crystal; space group; system; functional; remark; result
monoclinic ZnCd3As4O14; C2, monoclinic; -; WC; doubtful: it includes the strain energy of another functional's geometry; energy of mixing from Zn2As2O7 and Cd2As2O7 in the C2/c structure -4.243 meV/atom
hexagonal InHAt2; P6_3/mmc, hexagonal; -; HSE06+D3(BJ); doubtful: it includes the strain energy of another functional's geometry; formation energy -0.01 eV per atom
tetragonal ZrSc7Bi4; I-42m, tetragonal; cell parameters taken from ZrSc7Sb4; PET-OMat-S (machine-learned potential); without LO-TO splitting; highest zone-center phonon 268 cm⁻¹
orthorhombic WMo5; Cmmm, orthorhombic; -; HISS; -; calculated band gap 0.00 eV
cubic CsRbZnSe; F-43m, cubic; cell parameters taken from CsRbZnTe; r2SCAN; -; "mean distance to the nearest neighbour 3.815 Å; mean distance from the Se site to its 8 nearest neighbours 3.815 Å"
Ta4BN; I-4m2; -; r2SCAN; -; phonon-limited resistivity at 300 K 115.0 μΩ cm
AgPbF6; P-1; on the lattice of AgSnF6; HSE06; -; density of states within about 0.2 eV of the Fermi level 0.366 states/eV per atom
orthorhombic CdHgSeTe; Pmm2, orthorhombic; -; HSE06; -; calculated band gap 0.52 eV